| Formula | Space group | System | Method | Remark | Result |
|---|---|---|---|---|---|
| AuBiOS | Cmme | - | GGA-PBEsol | - | density of states within about 0.4 eV of the Fermi level 0.048 states/eV per atom |
| InMg7 | C2/m | Ag atom occupying an In lattice site, 1 in 4 | HSE | - | density of states within about 0.4 eV of the Fermi level 0.361 states/eV per atom |
| Al2Pd3Zn2 | R-3m | (0001) surface plane, 13.6 Å film | WC | - | density of states within about 0.2 eV of the Fermi level 0.342 states/eV per atom |
| AuIn2Na3 | Fd-3m | neutral In-on-Au antisite defect, 24-atom cell, from the pure elements | PET-OMAD-S (machine-learned potential) | - | formation energy 0.6 eV |
| As2SSc6 | C2/m | - | BEEF-vdW | - | formation energy -1.1 eV per atom |
| Ti3Cr2Si3 | P63/mcm | neutral Si vacancy, 32-atom cell | r²SCAN | doubtful: the average over energy may be far from the value at the Fermi level itself, and can even change the other way | density of states within about 0.4 eV of the Fermi level 0.680 states/eV per atom |
| Se5Y6Zn | C2/m | (010) surface plane, 18.2 Å film | r²SCAN | - | work function 2.6 eV |
| As2BaLaPd2 | P-3m1 | neutral interstitial O atom, 24-atom cell, from the pure elements | r²SCAN | - | formation energy -2.5 eV |